Calculated properties

RbGdCdTe$_{3}$ in Cmcm
functional: r2SCAN+rVV10
volume per atom: 35.5 Å^3/atom

LiMnTiF$_{6}$ in P321
functional: r2SCAN+U
volume per atom: 11.6 Å^3/atom

La2Fe2Ga in Immm
functional: r2SCAN meta-GGA
volume per atom: 22.3 Å^3/atom

Rb$_{2}$NaCeCl$_{6}$ in Fm$\bar{3}$m
functional: r2SCAN+U
volume per atom: 32.1 Å^3/atom

Ba$_{2}$Pt$_{4}$In$_{3}$Bi in P$\bar{4}$m2
functional: r2SCAN meta-GGA
volume per atom: 25.0 Å^3/atom

VTc$_{2}$O$_{8}$ in C2/m
functional: r2SCAN+rVV10
volume per atom: 14.5 Å^3/atom

Cd$_{2}$Sb$_{3}$I in C2/c
functional: r2SCAN+rVV10
volume per atom: 32.9 Å^3/atom

RaMoO$_{3}$ in P4/mmm
functional: r2SCAN+U
volume per atom: 14.0 Å^3/atom

Ba$_{4}$Bi$_{3}$MnO$_{12}$ in Im$\bar{3}$m
functional: r2SCAN meta-GGA
volume per atom: 15.3 Å^3/atom

face-centered cubic Kr
functional: r2SCAN+rVV10
volume per atom: 43.4 Å^3/atom

Zr$_{5}$Ir$_{2}$ in C2/c
functional: r2SCAN meta-GGA
volume per atom: 21.6 Å^3/atom

Cs$_{2}$NpBr$_{6}$ in Fm$\bar{3}$m
functional: r2SCAN+rVV10
volume per atom: 36.7 Å^3/atom

Ba$_{7}$Bi$_{3}$O$_{2}$ in I4/mmm
functional: r2SCAN+rVV10
volume per atom: 34.8 Å^3/atom

Ca$_{6}$Sn$_{2}$NF in Fm$\bar{3}$m
functional: r2SCAN meta-GGA
volume per atom: 23.4 Å^3/atom

ThCs2Br5Cl in #107
functional: r2SCAN+rVV10
volume per atom: 37.4 Å^3/atom

Ag2PdF6 in P42/mnm
functional: r2SCAN meta-GGA
volume per atom: 15.0 Å^3/atom

V$_{2}$SnC in R$\bar{3}$m
functional: r2SCAN meta-GGA
volume per atom: 13.8 Å^3/atom

Mg$_{6}$InGa$_{5}$ in Immm
functional: r2SCAN meta-GGA
volume per atom: 19.2 Å^3/atom

EuIr3Ge7 in R-3c
functional: r2SCAN meta-GGA
volume per atom: 17.1 Å^3/atom

Sr$_{2}$Pd$_{4}$SnAs$_{3}$ in P$\bar{4}$m2
functional: r2SCAN meta-GGA
volume per atom: 20.7 Å^3/atom

Tl$_{2}$BaPuBr$_{8}$ in P2/m
functional: r2SCAN+rVV10
volume per atom: 35.7 Å^3/atom

Tl$_{2}$PdSe$_{2}$ in Pbam
functional: r2SCAN+rVV10
volume per atom: 25.4 Å^3/atom

Y$_{3}$RuPt$_{2}$In$_{2}$Sn in Amm2
functional: r2SCAN meta-GGA
volume per atom: 21.4 Å^3/atom

K$_{5}$VI$_{8}$ in Cmmm
functional: r2SCAN+U+rVV10
volume per atom: 46.2 Å^3/atom

ordered Na$_{0.5}$Li$_{1.5}$PaTe$_{3}$ in C2/m
functional: r2SCAN+rVV10
volume per atom: 29.5 Å^3/atom

Na$_{2}$SmBiS$_{4}$ in P2/m
functional: r2SCAN meta-GGA
volume per atom: 23.8 Å^3/atom

Ni$_{4}$AlGe$_{3}$ in Cm
functional: r2SCAN meta-GGA
volume per atom: 13.1 Å^3/atom

C$_{12}$H$_{15}$ClN$_{2}$OS in P$\bar{1}$
functional: r2SCAN+rVV10
volume per atom: 9.9 Å^3/atom

Ca$_{2}$Pd$_{2}$Al$_{3}$ in C2/m
functional: r2SCAN meta-GGA
volume per atom: 20.4 Å^3/atom

ZrPd$_{12}$Cu$_{6}$ in R$\bar{3}$
functional: r2SCAN meta-GGA
volume per atom: 14.2 Å^3/atom

SrCa2SnSe4 in P2/m
functional: r2SCAN+rVV10
volume per atom: 27.4 Å^3/atom

Ca3Ir2Si3 in Pnma
functional: r2SCAN meta-GGA
volume per atom: 20.4 Å^3/atom